Cs2S3 (cesium sulfide) (space group No. 36) was studied in G₀W₀@r²SCAN, where its minimum over k of Ec(k) − Ev(k) in r2SCAN-based G0W0 equals 3.44 eV and its ΔEg (direct minus fundamental, G0W0 from r²SCAN) equals 0.05 eV.
Within r²SCAN, Sc4Ir7Si6 (space group Im-3m) is found to have a magnetic moment of 0.00 μB/atom.
Within r²SCAN, TaSe2Br2 (space group No. 12) is found to have an electron effective mass m* of 0.58 m_0.
Within r²SCAN+rVV10, ThAsSe (space group No. 129) is found to have an E_form of -1.66 eV per atom.